Calculated properties

1. the reaction SiHF3* → SiF3* + H* on Mo(110): r2SCAN+rVV10//rev-vdW-DF2 (remark: the same calculation in rev-vdW-DF2 missed its lab check; it probably has a faster way to split; no saddle, as the path falls straight to the products) energy of the proposed path's top above the adsorbed reactant 0.01 eV, energy of the proposed path's top relative to the gas-phase reactant -0.33 eV
2. loss of one H atom from adsorbed RuH(PF2)2 to the Ru(0001) surface, leaving Ru(PF2)2* and H*: rev-vdW-DF2 (remark: this method missed its lab check; no saddle, as the path falls straight to the products; the top lies below the separated reactants or products) energy of the proposed path's top above the adsorbed reactant -0.03 eV